First-principles data

At the HSE level, Zn3CdAl2P2N8 (space group P1) shows a formation energy of -0.65 eV atom⁻¹.